Relaxed structures from a DFT study of interstitial In near the interface of amorphous Al2O3 on amorphous InGaZn4O7

They can include metastable forms and reference structures, such as a clean host or a free molecule. Learned potentials proposed many of the starting structures, and made any amorphous part.

A periodic cell (Al104Ga22In23O310Zn88, charge +1), relaxed in HSE06:
547
Lattice="11 11 0 -11 11 0 0 0 25.5228" pbc="T T T"
Zn 3.581 4.396 0.037
O 2.192 11.322 0.013
Al -7.378 12.353 0.033
Al 3.635 12.343 0.071
Zn 3.594 15.402 0.066
Zn 0.562 1.359 0.194
O -2.437 7.762 0.177
Zn 0.566 12.34 0.199
O -5.471 14.884 0.155
O 5.547 14.915 0.184
O -2.437 18.752 0.161
Al -0.306 4.599 0.333
Al -0.306 15.59 0.325
Zn 2.24 6.982 0.359
Zn -0.481 7.918 0.419
Zn -5.911 8.647 0.378
Zn 5.097 8.629 0.369
Zn 2.219 17.989 0.391
Zn -0.484 18.9 0.432
Ga -4.347 11.504 0.493
Ga 6.653 11.493 0.502
O -4.006 9.732 0.579
O 7.003 9.722 0.563
In -3.425 5.822 0.677
In -3.415 16.816 0.653
O 3.207 8.839 0.764
O -7.798 8.855 0.781
O 3.004 5.619 1.417
O -4.987 7.204 1.418
O 6.025 7.192 1.411
Zn -2.369 13.298 1.419
Zn 8.626 13.292 1.421
O 2.997 16.618 1.429
O -7.039 12.869 1.689
O 3.979 12.865 1.718
O -0.559 1.559 1.828
O -0.56 12.554 1.836
O -3.218 3.975 2.07
O -0.123 4.487 2.115
O 0.873 7.612 2.08
In 7.751 8.448 2.105
In -3.252 8.452 2.114
O -4.118 12.367 2.099
O 6.879 12.357 2.104
O -3.222 14.99 2.053
O -0.134 15.486 2.111
O 0.876 18.594 2.075
In -5.274 14.194 2.258
In 5.733 14.197 2.282
Zn 4.47 6.524 2.373
Zn 4.47 17.522 2.381
O -2.308 17.597 2.549
Zn 1.371 5.71 2.564
O -2.345 6.585 2.553
Zn -8.635 8.902 2.628
Zn 2.371 8.909 2.613
Zn 1.366 16.692 2.581
Zn -0.268 10.899 2.821
Zn 10.73 10.898 2.8
O -1.461 20.362 2.937
O -1.463 9.361 2.952
O -9.313 10.69 3.024
O 1.689 10.687 3.046
Ga -7.94 11.96 3.041
Ga 3.061 11.96 3.065
Zn 0.343 2.801 3.151
Zn 0.342 13.801 3.156
O -6.116 15.873 3.297
O 4.875 15.876 3.318
Zn -0.502 7.698 3.53
Zn -0.517 18.686 3.513
In -2.058 4.825 3.641
O -7.204 7.907 3.623
O 3.802 7.914 3.612
O -4.044 9.568 3.645
O 6.962 9.573 3.632
In -2.051 15.827 3.634
O 2.186 2.452 3.788
O -6.582 11.006 3.813
O 4.415 11.009 3.844
Zn -4.672 11.629 3.837
O 2.185 13.453 3.799
Zn 6.321 11.638 3.852
O 1.964 5.468 4.435
Zn -5.726 8.947 4.442
Zn 5.283 8.952 4.438
O -5.458 13.53 4.359
O 5.558 13.536 4.37
O 1.952 16.458 4.452
In 3.445 3.867 4.618
Ga -2.357 9.993 4.601
Ga 8.647 9.999 4.588
In 3.436 14.864 4.646
O -0.787 3.393 4.686
O -0.782 14.405 4.684
Zn -5.246 5.722 4.848
O -0.727 11.148 4.801
O 10.276 11.153 4.781
Zn -5.237 16.72 4.827
O 0.933 19.367 4.823
O 0.928 8.371 4.853
O -1.033 6.302 5.016
O -1.035 17.304 5.034
Zn 2.616 7.315 5.074
Zn 2.614 18.298 5.079
Zn -9.994 10.311 5.229
O -3.418 5.017 5.285
Zn 1.006 10.312 5.256
O -3.416 16.016 5.271
O -3.335 11.402 5.36
O 7.679 11.416 5.351
O -4.65 7.372 5.573
O 6.353 7.368 5.558
In 0.391 4.837 5.727
Zn -6.709 11.523 5.681
Zn 4.278 11.489 5.724
O -2.071 8.614 5.79
In 0.381 15.833 5.756
O -2.072 19.62 5.78
Ga -2.875 6.852 5.912
Zn -1.579 12.53 5.944
Zn 9.421 12.558 5.91
Ga -2.875 17.855 5.916
O -6.357 15.641 6.07
O 4.645 15.633 6.093
O -5.977 9.739 6.204
O 5.071 9.739 6.205
O 2.428 11.246 6.209
O -8.562 11.261 6.16
In -4.543 14.221 6.171
In 6.452 14.22 6.189
In -0.248 7.927 6.586
In -0.245 18.928 6.559
O 1.812 3.606 6.666
O 1.815 14.602 6.679
O 3.249 7.725 6.847
Zn -4.388 10.783 6.902
Zn 6.64 10.79 6.899
O 3.251 18.696 6.853
Zn 1.54 1.685 6.99
O -5.607 12.451 7.016
O 5.394 12.452 7.029
Zn 1.527 12.677 7.038
O -2.804 13.465 7.131
O 8.197 13.454 7.149
Zn -5.641 8.129 7.245
Zn 5.342 8.117 7.222
Zn -8.137 9.601 7.343
O 0.559 6.157 7.423
O 0.758 9.486 7.434
Zn 2.813 9.598 7.432
O 0.537 17.177 7.449
O 0.78 20.493 7.378
O -0.28 1.495 7.56
O -0.289 12.475 7.6
O -2.268 6.878 7.731
O -2.281 17.89 7.741
Zn 4.675 5.107 7.957
Zn 4.681 16.116 7.979
Zn 2.327 6.794 8.237
O -4.76 15.025 8.177
O 6.252 15.034 8.2
Zn 2.313 17.807 8.256
O -4.243 9.594 8.417
O 6.783 9.623 8.425
Zn -1.282 2.86 8.541
Ga 1.965 3.841 8.521
O -5.396 6.743 8.549
O 5.594 6.741 8.533
Zn -1.301 13.868 8.541
Ga 1.973 14.855 8.534
Zn 0.055 21.83 8.532
Zn 0.049 10.821 8.628
Zn -6.763 12.176 8.555
Zn 4.255 12.199 8.581
Zn -3.685 5.612 8.835
Zn -4.014 13.359 8.795
Zn 7.01 13.364 8.804
Zn -3.71 16.605 8.842
O -7.139 10.283 8.885
O 3.848 10.311 8.937
O -8.426 13.132 8.875
O 2.576 13.14 8.892
Zn -0.751 5.714 8.966
Zn -0.793 16.74 8.995
O 3.113 5.121 9.112
In -2.663 8.489 9.132
O 3.112 16.148 9.13
In 8.324 8.482 9.158
O 0.401 4.004 9.435
O -2.207 4.447 9.357
O 0.388 15.038 9.4
O -2.232 15.456 9.359
O 9.55 10.111 9.639
O -1.486 10.102 9.667
O 2.35 7.722 9.869
O -5.325 12.363 9.919
O 5.713 12.397 9.94
O 2.2 18.775 9.869
Zn 5.67 10.205 10.036
O -2.445 13.011 10.047
Zn -5.286 10.215 10.067
O -9.778 10.989 10.144
O 8.603 13.018 10.092
O 1.192 10.934 10.23
O -0.554 7.119 10.278
O -3.451 7.075 10.417
Zn -5.446 7.246 10.414
Zn 5.502 7.255 10.395
O -3.498 18.089 10.435
O -0.691 18.136 10.383
In -8.134 9.593 10.617
In 2.848 9.592 10.703
Ga 8.561 11.323 10.741
Ga -2.432 11.344 10.792
In -8.838 12.703 10.954
In 2.171 12.659 10.955
Ga -2.564 3.668 11.119
Ga 1.083 7.244 11.078
Ga -2.582 14.616 11.12
Ga 0.989 18.253 11.114
Zn 3.44 5.086 11.207
O -6.255 8.815 11.212
O 4.754 8.826 11.239
Zn -0.094 21.099 11.245
O -3.813 10.347 11.344
O 7.206 10.283 11.258
O -4.412 14.824 11.314
Zn 3.464 16.099 11.252
Zn 0.38 4.362 11.416
Zn -0.201 9.953 11.381
Ga -5.611 13.415 11.387
Ga 5.414 13.461 11.403
O 6.625 14.875 11.381
Zn 0.428 15.345 11.374
O -7.308 14.157 11.488
O 3.718 14.175 11.5
Zn -2.02 6.96 11.745
O -7.572 11.264 11.791
O 3.484 11.298 11.837
O -1.372 15.822 11.848
Zn -2.136 17.859 11.813
O -1.414 4.929 11.869
O 4.907 6.112 11.929
O -6.053 6.133 11.964
O 1.687 16.768 12.036
O 0.638 2.556 12.1
O 1.683 5.74 12.058
O 1.198 8.796 12.054
O -1.205 11.395 12.132
O 0.755 13.598 12.109
O 0.993 19.81 12.075
O 9.696 11.224 12.202
O -1.595 8.646 12.672
Zn -4.613 16.189 12.738
Zn -4.524 5.289 12.791
O -2.521 2.584 12.897
O -2.582 13.527 12.874
Zn 4.727 7.819 12.977
Zn -6.27 7.857 12.979
Zn -3.24 9.612 13.038
Zn 7.624 9.714 13.008
Ga -0.851 1.82 13.056
O -5.431 12.57 13.123
O 5.654 12.6 13.122
Ga -0.801 12.923 13.108
Al -6.961 11.513 13.397
Al 4.12 11.541 13.434
O -2.021 19.367 13.385
O -3.042 17.053 13.481
O -3.012 6.238 13.633
Zn 0.023 8.593 13.707
Zn -0.106 19.616 13.716
Zn -1.331 5.308 13.82
Zn -1.304 16.178 13.807
O 2.985 18.553 13.85
O 3.01 7.525 13.886
Al 2.005 6.066 14.04
Al 1.972 17.098 14.022
O -4.655 8.373 14.086
O 6.295 8.371 14.073
Ga -3.913 13.321 14.111
Ga 7.112 13.403 14.123
Zn 1.57 13.649 14.103
Zn -6.752 14.203 14.057
Zn 4.296 14.297 14.095
Zn 1.464 2.732 14.164
O 2.721 4.437 14.245
O -7.936 12.655 14.193
O 2.694 15.451 14.226
O 0.205 17.688 14.188
O 0.243 6.694 14.27
O -6.795 9.997 14.338
O 0.259 12.125 14.342
O 3.222 12.694 14.303
O -0.442 14.534 14.283
O -4.862 14.972 14.3
O 6.174 15.05 14.348
O -0.356 3.836 14.419
O 4.198 10.004 14.372
O 0.063 1.275 14.478
O -3.789 10.701 14.624
O 7.148 10.686 14.645
Al -3.239 18.433 14.616
O 1.24 20.699 14.745
Al -8.178 8.932 14.921
O 1.238 9.591 14.9
Al -3.464 7.333 14.974
Al 2.858 8.906 14.956
Al -5.223 9.799 15.243
Al 5.758 9.748 15.271
Al -10.671 10.983 15.557
Al 0.375 10.985 15.584
O -3.171 12.927 15.804
O 7.813 12.9 15.781
O -2.023 7.853 15.866
O 9.66 10.347 15.928
Al -5.099 15.798 15.947
O -4.11 17.41 15.904
O 4.372 5.693 16.02
O 1.861 6.018 16.025
O -1.29 10.44 15.993
Al -2.877 11.208 16.026
Al 8.106 11.185 16.001
Al -0.308 14.67 16.009
O 4.296 16.702 16.013
O 1.762 17.029 15.976
Al 0.092 17.705 16.038
Al -0.213 3.822 16.137
Al 0.233 6.719 16.086
O -6.468 14.221 16.124
Al 2.896 15.478 16.136
Al 5.864 15.79 16.065
O -1.116 16.292 16.056
O -1.953 18.614 16.086
Al 2.989 4.418 16.155
O -4.259 6.4 16.211
O 1.45 14.278 16.248
O 4.574 14.283 16.191
O 1.504 3.259 16.287
O -0.874 5.46 16.631
O -7.811 8.417 16.57
O 3.19 8.399 16.603
O -5.682 11.191 16.551
O 5.305 11.189 16.59
O -4.712 8.906 16.687
O 6.325 8.925 16.738
O -3.612 15.284 16.933
Al -2.696 16.843 16.86
O 0.408 19.353 16.898
O -3.599 4.195 16.973
Al -1.296 8.964 16.979
Al -1.245 19.951 17.006
O 0.318 8.2 17.089
O -10.134 11.534 17.06
O 0.885 11.6 17.071
Al -6.169 12.803 17.114
Al 4.832 12.816 17.123
O -1.15 2.923 17.255
O -1.13 13.941 17.32
Al 3.488 6.503 17.386
Al 3.485 17.524 17.399
Al 1.601 1.987 17.534
Al 1.614 13.05 17.535
Al 7.974 13.575 17.513
Al -3.022 13.692 17.511
Al -2.432 5.379 17.564
O -3.291 10.946 17.74
O 7.733 11.02 17.745
Al -4.603 7.459 17.77
Al 1.92 8.652 17.83
Al 1.934 19.706 17.783
O 3.092 4.735 17.942
Al 6.385 7.568 17.882
O -7.728 12.529 17.944
O 2.989 15.773 17.941
Al -4.949 10.24 17.964
Al 6.067 10.299 17.996
O 3.277 12.574 17.96
O -4.832 13.407 18.171
O 6.181 13.359 18.204
O -6.005 6.566 18.435
O 5.008 6.622 18.436
O -3.236 17.561 18.432
O -3.241 6.605 18.56
O 2.405 7.199 18.631
O 2.381 18.238 18.639
O -1.535 9.414 18.677
In -0.2 16.963 18.684
O -1.499 20.468 18.676
O 2.217 10.05 18.821
O 1.09 2.939 18.93
O -8.785 10.042 18.857
O 1.117 13.98 18.956
Al -0.801 3.095 19.111
O -1.832 4.594 19.118
O -5.031 8.822 19.072
O 6.017 8.877 19.13
O -2.27 12.884 19.062
O 8.791 12.922 19.082
Al -2.105 11.118 19.222
Al 8.929 11.17 19.243
Al 3.32 11.36 19.246
Al -0.8 13.93 19.196
O -5.913 11.152 19.319
O 5.077 11.162 19.35
Al -7.673 11.354 19.263
O -1.636 15.508 19.433
Al 2.5 4.184 19.478
Al 2.574 15.168 19.515
Al -5.277 14.109 19.701
Al 5.786 14.107 19.728
O -4.558 15.711 20.016
O -4.537 4.71 20.061
O 1.135 5.293 20.075
Al -5.791 5.948 20.072
Al 5.169 5.945 20.064
Al -0.994 8.526 20.078
O -7.066 14.111 20.102
O 3.99 14.132 20.108
Al -2.864 16.587 20.078
Al -1.002 19.585 20.093
Al -2.818 5.651 20.159
O 0.736 8.429 20.178
O -0.353 11.226 20.204
O 1.155 16.278 20.173
O 0.724 19.412 20.199
Al 2.025 6.959 20.337
O 10.668 11.249 20.279
Al -9.816 10.161 20.439
Al 1.162 10.171 20.374
O -1.71 18.042 20.385
Al 2.165 18.04 20.395
O -1.669 7.016 20.466
O 3.566 5.583 20.637
Al -5.916 8.659 20.582
Al 5.046 8.653 20.596
O -3.256 10.803 20.569
O 7.76 10.829 20.569
O 3.573 16.605 20.625
O -8.553 11.428 20.802
O 2.424 11.437 20.78
O -0.467 3.031 20.948
Al -4.896 11.365 20.853
Al 6.107 11.36 20.884
O 3.321 8.34 20.985
O -7.646 8.357 21.004
O -0.367 13.834 21.003
O -5.097 13.086 21.129
O -5.133 7.162 21.193
O 5.859 7.155 21.177
O 5.936 13.088 21.157
Al 0.572 4.363 21.43
Al 0.581 15.209 21.473
Al -0.252 1.434 21.681
O -1.494 9.192 21.66
O -5.691 10.006 21.663
O 5.306 9.993 21.674
O -1.504 20.192 21.662
Al -0.18 12.241 21.756
Al -6.742 13.637 21.842
Al 4.29 13.652 21.855
O 2.191 3.766 22.046
O -2.624 5.566 22.028
O 2.243 14.743 22.045
O -2.625 16.579 21.992
O 1.844 6.643 22.138
Al -1.967 7.312 22.192
Al -2.623 10.474 22.242
Al 8.404 10.506 22.243
O 1.884 17.663 22.154
Al -1.985 18.298 22.163
O 0.83 10.245 22.335
O -10.058 10.089 22.371
Al 3.286 5.329 22.506
O 9.24 12.136 22.537
Al 3.303 16.341 22.529
Al -8.651 11.332 22.596
Al 2.374 11.344 22.579
O -1.742 12.076 22.554
O 3.992 12.151 22.744
Al -7.987 8.081 22.792
Al 2.997 8.052 22.75
O -7.036 12.155 22.77
O -6.278 15.082 22.81
O 4.739 15.101 22.822
O 1.07 1.63 22.936
O -0.213 15.796 22.94
O -0.213 4.831 22.96
O -3.364 7.946 23.01
O 7.632 7.939 23.002
O -4.163 11.344 22.998
O 6.842 11.336 22.997
O 1.132 12.633 23.014
Al -5.007 7.217 23.091
Al 5.986 7.206 23.078
O -6.764 6.824 23.173
O 4.226 6.816 23.157
O -0.553 18.485 23.225
Al -2.042 4.606 23.348
O -0.551 7.515 23.267
Al -2.051 15.604 23.315
Al -0.411 9.336 23.375
Al -5.923 10.584 23.386
Al 5.073 10.573 23.39
O -3.429 14.38 23.375
O 7.566 14.393 23.406
Al -0.382 20.303 23.378
O -7.737 9.853 23.489
O 3.22 9.865 23.457
Al -3.075 12.661 23.547
Al 0.823 6.367 23.649
Al 7.904 12.675 23.554
Al 0.83 17.355 23.638
Al 1.652 3.278 23.774
Al 1.7 14.257 23.811
O -2.057 9.943 23.913
O 8.966 9.946 23.9
Al -4.947 15.209 23.992
Al 6.06 15.231 24.016
O 2.284 5.099 24.084
O -5.245 8.872 24.088
O 5.744 8.866 24.079
O 2.288 16.081 24.082
O -4.44 5.888 24.217
O 1.946 7.882 24.208
O -4.444 16.869 24.197
O 1.95 18.87 24.231
Al 7.702 8.885 24.549
Al -3.31 8.884 24.567
O -7.98 13.744 24.76
O 3.081 13.741 24.778
Al -8.882 9.577 25.012
Al 2.122 9.583 25.005
O 0.397 3.179 25.093
O -1.919 4.755 25.127
O 0.304 9.554 25.065
O -5.948 11.419 25.08
O 5.05 11.406 25.083
O 0.439 14.175 25.124
O -1.914 15.741 25.101
O 0.298 20.524 25.081
O -2.977 12.485 25.271
O 8.016 12.476 25.273
O 0.35 6.166 25.413
O 0.343 17.155 25.396
O -8.828 11.331 25.48
